Calculated properties

MgPt$_2$In (space group No. 123)
functional: r²SCAN
avg. Bader vol. (Mg): 5.2 Å3
avg. Bader vol. (Pt): 22.6 Å3
avg. Bader vol. (In): 15.5 Å3

EuRhF6 (space group P-1)
functional: r²SCAN
avg. Bader vol. (Eu): 16.0 Å3
avg. Bader vol. (Rh): 11.6 Å3
avg. Bader vol. (F): 15.2 Å3

CaMgNi (space group No. 62)
functional: r²SCAN
avg. Bader vol. (Ca): 15.2 Å3
avg. Bader vol. (Mg): 9.8 Å3
avg. Bader vol. (Ni): 38.0 Å3

Y2AlB2 (space group Cmmm)
functional: r²SCAN
avg. Bader vol. (Y): 15.1 Å3
avg. Bader vol. (Al): 24.2 Å3
avg. Bader vol. (B): 14.0 Å3

Pd$_4$SnAs (space group No. 62)
functional: r²SCAN
avg. Bader vol. (Pd): 16.6 Å3
avg. Bader vol. (Sn): 16.1 Å3
avg. Bader vol. (As): 14.8 Å3

La$_2$Pt$_4$InSn (space group No. 164)
functional: r²SCAN
avg. Bader vol. (La): 20.6 Å3
avg. Bader vol. (Pt): 24.0 Å3
avg. Bader vol. (In): 18.8 Å3
avg. Bader vol. (Sn): 20.6 Å3

Ti$_6$CN$_3$ (space group No. 11)
functional: r²SCAN
avg. Bader vol. (Ti): 10.6 Å3
avg. Bader vol. (C): 13.3 Å3
avg. Bader vol. (N): 11.5 Å3

V$_3$SBr$_7$ (space group No. 8)
functional: r²SCAN+U+rVV10
avg. Bader vol. (V): 10.2 Å3
avg. Bader vol. (S): 27.4 Å3
avg. Bader vol. (Br): 31.7 Å3

CdSiAsP (space group I212121)
functional: r²SCAN
avg. Bader vol. (Cd): 21.6 Å3
avg. Bader vol. (Si): 11.1 Å3
avg. Bader vol. (As): 29.3 Å3
avg. Bader vol. (P): 28.3 Å3

Y$_2$MgIrO$_6$ (space group No. 14)
functional: r²SCAN
avg. Bader vol. (Y): 12.0 Å3
avg. Bader vol. (Mg): 4.4 Å3
avg. Bader vol. (Ir): 12.0 Å3
avg. Bader vol. (O): 12.3 Å3

SrRuO$_3$ (space group No. 140)
functional: r²SCAN
avg. Bader vol. (Sr): 15.4 Å3
avg. Bader vol. (Ru): 10.4 Å3
avg. Bader vol. (O): 11.6 Å3

Ca2Sc3Sn4 (space group P21/c)
functional: r²SCAN
avg. Bader vol. (Ca): 15.3 Å3
avg. Bader vol. (Sc): 13.5 Å3
avg. Bader vol. (Sn): 40.9 Å3

Hf$_2$TcRu (space group No. 225)
functional: r²SCAN
avg. Bader vol. (Hf): 13.1 Å3
avg. Bader vol. (Tc): 20.6 Å3
avg. Bader vol. (Ru): 21.1 Å3

SrAgGe$_2$ (space group No. 62)
functional: r²SCAN
avg. Bader vol. (Sr): 19.6 Å3
avg. Bader vol. (Ag): 22.8 Å3
avg. Bader vol. (Ge): 25.0 Å3

PaSnCl6 (space group R-3)
functional: r²SCAN+rVV10
avg. Bader vol. (Pa): 19.7 Å3
avg. Bader vol. (Sn): 22.0 Å3
avg. Bader vol. (Cl): 32.3 Å3

Li2MoOF5 (space group Cm)
functional: r²SCAN+U
avg. Bader vol. (Li): 2.9 Å3
avg. Bader vol. (Mo): 9.4 Å3
avg. Bader vol. (O): 13.8 Å3
avg. Bader vol. (F): 13.2 Å3

Y$_2$Ga$_2$Sn (space group No. 127)
functional: r²SCAN
avg. Bader vol. (Y): 17.2 Å3
avg. Bader vol. (Ga): 24.4 Å3
avg. Bader vol. (Sn): 31.1 Å3

Y$_5$Au$_2$Bi (space group No. 140)
functional: r²SCAN
avg. Bader vol. (Y): 19.1 Å3
avg. Bader vol. (Au): 36.6 Å3
avg. Bader vol. (Bi): 45.8 Å3

LaWN$_3$ (space group No. 160)
functional: r²SCAN
avg. Bader vol. (La): 18.2 Å3
avg. Bader vol. (W): 9.5 Å3
avg. Bader vol. (N): 12.5 Å3

Sc$_2$SnN (space group No. 166)
functional: r²SCAN
avg. Bader vol. (Sc): 10.8 Å3
avg. Bader vol. (Sn): 31.0 Å3
avg. Bader vol. (N): 15.2 Å3

Rb$_2$SiAs$_2$ (space group No. 72)
functional: r²SCAN+rVV10
avg. Bader vol. (Rb): 30.4 Å3
avg. Bader vol. (Si): 13.6 Å3
avg. Bader vol. (As): 41.9 Å3

Ce$_6$PSe$_3$S$_2$ (space group No. 12)
functional: r²SCAN
avg. Bader vol. (Ce): 22.2 Å3
avg. Bader vol. (P): 30.5 Å3
avg. Bader vol. (Se): 32.3 Å3
avg. Bader vol. (S): 27.8 Å3

Sr6PdAg5 (space group Cmmm)
functional: r²SCAN
avg. Bader vol. (Sr): 21.0 Å3
avg. Bader vol. (Pd): 37.3 Å3
avg. Bader vol. (Ag): 36.5 Å3

Sr$_2$Rh$_4$SnGe$_3$ (space group No. 115)
functional: r²SCAN
avg. Bader vol. (Sr): 17.6 Å3
avg. Bader vol. (Rh): 21.5 Å3
avg. Bader vol. (Sn): 19.9 Å3
avg. Bader vol. (Ge): 18.0 Å3